DFT results

We ran rev-vdW-DF2 on an ordered monolayer of the phosphonic acid C6H2F5O3P (R-PO(OH)2 → RPO3H* + ½ H2, R = pentafluorophenyl) on unmodified copper (100) (3.16 × 10¹⁴ molecules/cm², 2 per cell) (remark: this kind of calculation missed its lab check; such changes were mostly too negative) and found that its change in work function on coating is -0.07 eV. When an ordered monolayer of the aminosilane C14H16F17NSi (O-H* + R-SiMe2(NMe2) → O-SiMe2R* + HNMe2, R = 1H,1H,2H,2H-perfluorodecyl) on Si(111), with one OH on each top Si atom (2.23 × 10¹⁴ molecules/cm², 2 per cell) is calculated with BEEF-vdW on rev-vdW-DF2 geometries (remark: this kind of calculation missed its lab check; such changes were mostly too negative), the change in work function on coating (the step in the vacuum level, with no band bending) is 0.47 eV.